Computed values

With r²SCAN, we obtain for the (10-10) surface of Ta2IrAl3 (P63/mmc) (4.4 Å film) a DOS within ~0.2 eV of E_F of 0.827 states/eV per atom. With DFT-LDA, we obtain for Pb substituting for Si (5-fold site) in Mg5Si3 (I4/mcm) (4.17% Pb) a DOS within ~0.4 eV of E_F of 0.358 states/eV per atom. Calculations on PdIr8(100) (I4/mmm) (8.1 Å thin film) with DFT-LDA yield an electron work function of 4.9 eV. Calculations on a neutral vacancy on the O sublattice in TaCs2OCl5 (I4mm) (36 atoms per supercell) with r²SCAN (remark: doubtful: the moment doesn't fit the electron count, so bands are partly filled on this k-mesh) yield a cell spin magnetic moment of 1.401 μB and a max. atomic spin moment m_s of 0.893 μB. With HSE, we obtain for N substituting for C (site 4 of 8) in Ta4MoSi3C8 (P3m1) (1 in 24) (remark: doubtful: it includes the strain energy of another functional's geometry) an energy of substitution of -1.1 eV. With OFR2, we obtain for ScY3O6 (R-3) a photon energy at which the absorption coefficient reaches 10 μm⁻¹ of 5.115 eV, a power reflection coefficient at 589 nm of 12.66 %, a refractive index n (λ = 589 nm) of 2.104, a k at 589 nm of 0.000, a refractive index n (λ = 193 nm) of 2.615 and a k at 193 nm of 1.133. Calculations on CoCu3Al6 (P3m1) with r2SCAN+rVV10 yield a DOS within ~0.4 eV of E_F of 0.186 states/eV per atom. With GGA-PBEsol, we obtain for VW3Pd2 (P4mm) an incompressibility of 266 GPa. Calculations on Pb substituting for Co in C15 TiCo2 (Fd-3m) (1 in 16) with GGA-PBEsol yield a DOS within ~0.4 eV of E_F of 1.401 states/eV per atom, a spin polarization near the Fermi level of -8.94 %, a cell spin magnetic moment of 3.165 μB and a max. atomic spin moment m_s of 0.366 μB. With GGA-PBEsol, we obtain for a (010) slab of Sn2Al2GaRhSc3 (~12 Å thick ({10-10} of the parent hexagonal lattice), outermost Sc replaced by Zr) an electron work function of 3.8 eV. With optB88-vdW, we obtain for the (001) surface of Hf8Al (I4/mmm) (8.5 Å film) an electron work function of 3.4 eV. With HISS, we obtain for a (100) slab of Al3ZnBa (thickness: approx. 13 Å) a calculated energy gap of 0.0 eV. With HISS, we obtain for a Se-for-I substitution (4-fold site) in Li2Rb3I5 (Immm) (substituted fraction x = 1/25) a calculated largest energy gap near the Fermi level of 2.649 eV, a calculated E_LUMO − E_HOMO of 2.028 eV, a cell spin magnetic moment of 1 μB and a max. atomic spin moment m_s of 0.549 μB. Calculations on a neutral Cd vacancy (site 1 of 2) in MgCdS2 (R3m) (32-atom cell, from the pure elements) with PET-OMat-S+D3(BJ) (machine-learned potential) yield a defect formation enthalpy ΔH_f of 4.0 eV. With HSEsol, we obtain for RuCaBN(100) (P4/nmm) (5.4 Å thin film) (remark: doubtful: it includes the strain energy of another functional's geometry) a surface energy σ of 1.8 J/m². With N12, we obtain for a neutral Ga antisite on the Sn site (site 2 of 2) in Sn2GaPd9 (I4mm) (24 atoms per supercell) a DOS within ~0.4 eV of E_F of 0.358 states/eV per atom. Calculations on Cu2PtFe(110) (P4mm) (5.7 Å thin film) with EAM (force field) yield a surface energy σ of 2.1 J/m². With PET-MAD-S 1.6 (machine-learned potential), we obtain for SrInN (P4/nmm) a ΔH_f of -0.6 eV/atom. Calculations on a Ba-for-Sr substitution in AuIrSr2C (P4/mmm) (substituted fraction x = 1/12) with vdW-DF-cx yield a DOS within ~0.4 eV of E_F of 0.353 states/eV per atom. Calculations on a neutral vacancy on the Au sublattice in InAuTe2 (Pbcn) (32 atoms per supercell) with r2SCAN+D3(BJ) yield a calculated largest energy gap near the Fermi level of 0.876 eV and a calculated E_LUMO − E_HOMO of 0.000 eV. Calculations on the (010) surface of HfNb2MoC4 (C2/m) (6.3 Å film) with optB88-vdW yield a DOS within ~0.2 eV of E_F of 0.443 states/eV per atom. With r²SCAN, we obtain for a neutral Pd antisite on the Fe site (next to 6 Ni, 2 Pd and 4 Pt) in Ni4PdPt4Fe3 (Pm) (24 atoms per supercell) a DOS within ~0.4 eV of E_F of 0.681 states/eV per atom, a spin polarization near the Fermi level of -48.43 %, a cell spin magnetic moment of 26.31 μB and a max. atomic spin moment m_s of 3.334 μB. With GGA-PBEsol, we obtain for the (10-10) surface of Hf3Au2CuAl3 (P-62m) (11.6 Å film) an electron work function of 4.1 eV. Calculations on a P-for-O substitution (next to 1 Fe and 3 Ti) in pseudobrookite-type ferrous dititanate (substituted fraction x = 1/30) with HSE yield a calculated E_LUMO − E_HOMO of 0.558 eV, a cell spin magnetic moment of 25 μB and a max. atomic spin moment m_s of 3.862 μB.